MACE-MPA-0 (machine-learned potential) gives Cl2 K1 (I4/mmm) an energy of formation of -1.45 eV per atom.

MACE-MPA-0 (machine-learned potential) predicts that B1 La1 Rh2 Zn2 (P4/mmm) has a bulk modulus of 115 GPa.

SevenNet-0 (machine-learned potential) predicts that O4 Pt1 Ru1 (Cmmm) (+2.4% biaxial strain in the (001) plane) has an energy relative to the unstrained cell of 8.921 meV/atom and a mean in-plane stress, positive in tension of 5.472 GPa.

PBEsol predicts that B1 Li1 O3 Zn1 (P1̄) has a lowest optical phonon at the zone centre (negative if imaginary) of 73.30 cm⁻¹, a mean electronic relative permittivity of 3.118 and a long-wavelength refractive index (mean over directions) of 1.766.

PBEsol gives Au1 S2 Y1 (C2/m) (remark: doubtful) a mean distance from S to its nearest neighbour of 2.266 Å.

optB86b-vdW predicts that Ag3 Al4 Cu1 (P4/mmm) has a density of states within about 0.2 eV of the Fermi level of 0.369 states/eV per atom.

PBEsol gives F4 La1 Lu3 Te4 (Imm2) (remark: without LO-TO splitting) a top optical phonon of 327 cm⁻¹.

MS1 gives C1 N2 O1 Sr2 (R3̄m) (remark: doubtful) a mean electron mass of 0.54 electron masses.